DFT results

We ran r²SCAN + SOC on Sr2YGaCr2O7 (#46) and found that its orbital magnetic moment of chromium with spins along c is -0.013 μ_B.
We ran r2SCAN on the magnesium chromium boride MgCrB4 (#55) and found that its AFM–PM transition temperature TN is 149 K.
When C28H16N4O2S2 (#2) is calculated with r²SCAN+rVV10 shifted to the HSE06 gap, the real refractive index (589 nm) is 1.62.
We ran r²SCAN + SOC on FePd6Au5 intermetallic (#65) and found that its local orbital moment on Fe for spin quantisation along the a axis is 0.067 μ_B and its Fe orbital moment for magnetization along the b axis is 0.059 μ_B.
We ran r2SCAN on the 193Ir Mössbauer effect in yttrium iridium germanide Y3Ir2Ge4 (#12) and found that its quadrupolar splitting for Ir is 3.56 mm/s, its electric field gradient Vzz at Ir is 22.3 ×10²¹ V/m² and its asymmetry parameter η of the Ir EFG tensor is 0.46.
We ran r2SCAN on the 197Au Mössbauer effect in Rh5AuGa4 intermetallic (#123) and found that its quadrupolar splitting for Au is 0.55 mm/s, its electric field gradient Vzz at Au is 5.16 ×10²¹ V/m² and its asymmetry parameter η of the Au EFG tensor is 0.00.
When nickel replacing zinc in calcium zinc oxide CaZn3O4 (#8) (site 2a at 0.24 0 0.89, in the growth that favours it most) is calculated with r²SCAN with HSE06 band edges (remark: further charges may be stable), the formation energy E_f of the defect with charge +2 for a Fermi level at the top of the valence band is -0.07 eV.
When the cobalt iridium chloride CoIrCl6 (#1) is calculated with r²SCAN+U+rVV10, the Ir NQCC (absolute value) is 91.9 MHz and the highest nuclear quadrupole resonance frequency of iridium is 49.4 MHz.